CsGaTe2 in I-42d, no spin
functional: r²SCAN
shear modulus: 9.8 GPa
Young's modulus: 25.2 GPa

Nb2InB in P63/mmc
functional: r²SCAN+rVV10
shear modulus: 96 GPa
Young's modulus: 239 GPa

rhombohedral NpO₁₂Sc₆ in R3̄
functional: r²SCAN
shear modulus: 71 GPa
Young's modulus: 187 GPa

hexagonal Cu₂LiSn in P6₃/mmc
functional: r²SCAN
shear modulus: 51 GPa
Young's modulus: 127 GPa

orthorhombic BiS₂Sc₄ in Pnma
functional: LDA
shear modulus: 47 GPa
Young's modulus: 121 GPa

HfZr2N2 in Immm
functional: r²SCAN
shear modulus: 104 GPa
Young's modulus: 267 GPa

cubic holmium phosphide in Fm3̄m
functional: r²SCAN+rVV10
shear modulus: 69 GPa
Young's modulus: 167 GPa

Cd5Te4S in R3m
functional: r²SCAN+rVV10
shear modulus: 14 GPa
Young's modulus: 37 GPa

monoclinic gadolinium niobate in C2/c
functional: r²SCAN
shear modulus: 59 GPa
Young's modulus: 156 GPa

tetragonal AlNiTa₄ in P4/mcc
functional: r²SCAN
shear modulus: 117 GPa
Young's modulus: 295 GPa

cubic KNa₂Sb in Fm3̄m
functional: r²SCAN+rVV10
shear modulus: 16 GPa
Young's modulus: 39 GPa

tetragonal Be₄CdPt₅ in P4/mmm
functional: r²SCAN
shear modulus: 88 GPa
Young's modulus: 230 GPa